Simulation summary

Within GGA-PBEsol, Au$_5$Pd (R32, No. 155) (remark: doubtful: it includes the strain energy of another functional's geometry) is found to have an energy of formation of 0.0 eV per atom.